Calculated properties

Crystal & Symmetry & Case & experiment & Method & Remark & Result \\
\hline
As2O5 & C2/c & - & As2O5 (P212121): cohesive energy = 4.0329 eV per atom (0 K); As2O5 (phase not stated): density = 4.32 g/cm³ (amorphous powder) & r²SCAN+rVV10 & - & ρ_calc 4.81 g cm⁻³; formation energy ΔE_cp relative to the most competing phases 24 meV per atom; cohesive energy E_c 4.15 eV atom⁻¹ \\
trigonal Ag3Zn8AuSc4O16 & #164 & - & - & r²SCAN, at 300 K & - & electron effective mass for density of states calculations 0.53 m_e; m*_DOS,h 3.01 m_e \\
triclinic RhBi2 & - & - & - & r²SCAN+rVV10 & - & net magnetization 0.0 μB per atom \\
tetragonal CaCdSn2As4 & #82 & - & - & r²SCANh & - & theoretical E_g (direct) 0.96 eV; theoretical band gap including spin-orbit coupling 0.90 eV; ρ_calc 4.79 g cm⁻³; formation energy ΔE_cp relative to the most competing phases 82 meV per atom \\
triclinic Mg3Ge2Nb2O12 & #2 & - & - & r²SCAN+U & - & ΔE_f -2.6 eV atom⁻¹ \\
trigonal ThRh3Au2 & #164 & - & - & r2SCAN meta-GGA & - & ΔE_f -0.5 eV atom⁻¹ \\
AlB2-type YB2 & P6/mmm & (11-22) surface & - & r2SCAN meta-GGA & - & WF 3.0 eV \\
cubic TaPtAl(100) surface & #216 & - & - & r2SCAN meta-GGA & may be polar & surface energy per unit area 2.6 J/m2 \\
K2MgGeS4 & Fddd & - & - & HSE06 hybrid DFT & - & theoretical band gap 4.0 eV \\
orthorhombic In2SnO5 & #62 & - & - & the study of doping limits (r²SCAN, against HSE06's band edges) & - & CBM energy minus n-type Fermi-level pinning energy -1.07 eV; lowest Fermi level attainable by p-type doping, referenced to the VBM 2.17 eV \\
orthorhombic YNi & #63 & - & - & r2SCAN meta-GGA & - & shear modulus of elasticity 21 GPa; Young modulus 59 GPa \\
CsAg2PSe3S & Ama2 & - & - & r2SCAN meta-GGA & - & atomic volume 31 A^3/atom \\
rhombohedral CaY3Al8 & #160 & - & - & r2SCAN meta-GGA & - & ΔE_f -0.5 eV atom⁻¹ \\
monoclinic RbKVSeO5F & #14 & - & - & r2SCAN meta-GGA & - & bulk modulus B_0 14 GPa \\
orthorhombic ScAlTiO5 & #62 & beryllium substitutional on aluminum & - & r²SCAN, against HSE06's band edges & - & acceptor ionization energy 1.98 eV; deepest defect energy level (above the VBM or below the CBM, whichever is closer) 1.98 eV \\
Mg3ZnO4 & P63/mmc & - & - & r²SCAN+rVV10 & - & ΔE_f -2.6 eV atom⁻¹ \\